With r2SCAN+rVV10, we obtain for Sc₃BiO (scandium bismuth oxide) [No. 221] an E_f of -1.5 eV per atom.
Calculations on CaFeF5 [P21/c] with DFT (r2SCAN) yield an E_f of -3.3 eV per atom.
Calculations on Ag2GeTe3 [Imm2] with r2SCAN+rVV10 yield an E_f of 0.0 eV per atom.
Calculations on orthorhombic bismuth metasilicate [No. 36] with DFT (r2SCAN) yield an E_f of -2.0 eV per atom.
Calculations on Li4Fe2Si3O10 [C2/c] with r2SCAN+U yield an E_f of -2.6 eV per atom.
Calculations on Hg₅Se (mercury selenide) [No. 12] with r2SCAN+rVV10 yield an E_f of 0.0 eV per atom.
Calculations on the Mg-Pd-Ga compound Mg₇Pd₂Ga₂ [No. 12] with DFT (r2SCAN) yield an E_f of -0.4 eV per atom.
With DFT (r2SCAN), we obtain for Ba₃Pt₂O₇ (barium platinum oxide) [No. 9] an E_f of -1.9 eV per atom.
Calculations on W3Si4 [I4/mmm] with revTPSS yield an E_f of -0.4 eV per atom.
With r2SCAN+rVV10, we obtain for Ba3In2O6 [I4/mmm] an E_f of -2.5 eV per atom.
With DFT (r2SCAN), we obtain for the Li-Ni-Sn compound LiNiSn₂ [No. 160] an E_f of -0.2 eV per atom.
With DFT (r2SCAN), we obtain for Ba2Zn3As2O2 [I4/mmm] an E_f of -1.5 eV per atom.
Calculations on La₂Cu₂MgO₆ (lanthanum copper magnesium oxide) [No. 139] with r2SCAN+U yield an E_f of -2.5 eV per atom.
With DFT (r2SCAN), we obtain for the Ca-Hf-Pt compound CaHfPt₂ [No. 225] an E_f of -0.9 eV per atom.
With DFT (r2SCAN), we obtain for the Pt-Ag compound Pt₃Ag₄ [No. 166] an E_f of -0.1 eV per atom.
With r2SCAN+rVV10, we obtain for Sc4SbS3 [R-3m] an E_f of -1.9 eV per atom.
With r2SCAN+rVV10, we obtain for the Pt-Cu compound Pt₇Cu₅ [No. 12] an E_f of -0.1 eV per atom.
With DFT (r2SCAN), we obtain for PbSiO₄ [No. 152] an E_f of -1.8 eV per atom.
With DFT (r2SCAN), we obtain for Ca₃Au₇Sn₂Ge₂ (calcium gold tin germanide) [No. 44] an E_f of -0.5 eV per atom.
With DFT (r2SCAN), we obtain for Zr₂ZnN (zirconium zinc nitride) [No. 194] an E_f of -1.1 eV per atom.
With DFT (r2SCAN), we obtain for La₆IrO₁₂ (lanthanum iridium oxide) [No. 148] an E_f of -3.1 eV per atom.
Calculations on Zr₁₀Al₃Sb₃ (zirconium aluminum antimonide) [No. 189] with DFT (r2SCAN) yield an E_f of -0.7 eV per atom.
Calculations on Ca11Cu4In9 [Cmmm] with DFT (r2SCAN) yield an E_f of -0.4 eV per atom.
With DFT (r2SCAN), we obtain for BaCu₂SnSe₄ (barium copper tin selenide) [No. 40] an E_f of -0.9 eV per atom.